Computed values

Q: What does ωB97M-V/SMD//B3LYP-D4 with no outer waters give for the aqueous conversion of [In(C4H4O6)(H2O)4]⁺ (octahedral, singlet, ligand bound by 1 alcohol O and 1 carboxyl O, protonated at alcohol O and carboxyl O) to [In(C4H4O6)(H2O)3]⁺ (octahedral, singlet, ligand bound by 1 alcohol OH and 2 carboxyl O, protonated at alcohol O and coordinated alcohol O) (balanced by liquid water; ligand, in any protonation state: L-tartrate) (remark: not checked against measurements)?
A: The standard Gibbs energy difference (products − reactants) at 25 °C is -5.8 kJ mol⁻¹.

Task: estimate the optB88-vdW//rev-vdW-DF2 result for the reaction Ti(CH3CH(CH3)O)2(NH3)* → Ti(CH3CH(CH3)O)(NH3)* + CH3CH(CH3)O* on N/Ti-terminated TiN(100) (remark: the same calculation in rev-vdW-DF2 missed its lab check; the top lies below the separated reactants or products).
Answer: reaction barrier measured from the adsorbed reactant 1.46 eV

Q: What does PBE0-D3(BJ) give for the gas-phase reaction InMe2(OiPr) → InMe2(OH) + propene?
A: The magnitude of the imaginary frequency at the transition state is 1311 1/cm, the interatomic distance between carbon and hydrogen in the transition state, for the bond that breaks is 1.597 Å, the interatomic distance between oxygen and carbon in the transition state, for the bond that breaks is 1.645 Å and the d(O-H) of the forming bond in the transition state is 1.111 Å.

Q: What does r2SCAN-D4//ωB97X-D3(BJ) give for the gas-phase dissociation CHFCl → CHF + Cl (remark: not checked against measurements)?
A: The bond dissociation energy (BDE) at 0 K is 3.77 eV.

Task: estimate the r2SCAN-D4//PBE0-D3(BJ) result for the gas-phase reaction YCl2(hmds) → YCl2 + hmds (hmds: bis(trimethylsilyl)amido) (remark: not checked against measurements).
Answer: BDE_298 480.8 kJ mol⁻¹

Q: What does HSE06 hybrid DFT give for In+Ta co-substituted ZrO2 with the tetragonal P42/nmc structure (cation-site fractions: 3.12% In, 3.12% Ta) (stress-free, Zr30InTaO64 SQS supercell, one configuration) (remark: not checked against measurements)?
A: The one third of the trace of the optical dielectric tensor is 4.73.

Task: estimate the r2SCAN+rVV10 result for layered hexagonal Al0.75Sc0.25N alloyed with Ga (16.7% of the cation sublattice), flat layers imposed (wz (0001) in-plane lattice, ε∥ = -2%, 1 SQS, Al28Sc12Ga8N48).
Answer: average Bader charge per Al atom 2.52 e, average Bader charge per Ga atom 1.70 e, average Bader charge per Sc atom 1.85 e and average Bader charge per N atom -2.21 e

Task: estimate the RPBE on rescaled r2SCAN geometries result for one additional O atom incorporated in an amorphous Ta50N32O18 matrix (one structural model, bottleneck (highest saddle) of the easiest percolating pathway, distances to Ta: 1.99, 2.02, 2.08 Å, zero-point energy neglected) (remark: not checked against measurements; exchange with the host's own atoms wasn't searched, and may be easier; for H in metallic glasses such barriers are mostly above the measured ones; a learned potential made the glass).
Answer: per-atom permeation barrier with respect to gaseous triplet O2 -1.03 eV and diffusion activation energy 2.65 eV